| Compound | Symmetry | Method | Linear dichroism of the Be K edge [Mb] | Depth of the Be K edge's first peak under the conduction band by the Bethe-Salpeter equation [eV] |
|---|---|---|---|---|
| beryllium imide (BeNH) | P4/nmm | BSE on r2SCAN | 6.9 | 1.2 |
| BeCH₄Br₂ | Aem2 | BSE on r2SCAN | 10.700 | 3.2 |
| Li₄BeN₂ | Immm | BSE on r2SCAN | 11.000 | 0.3 |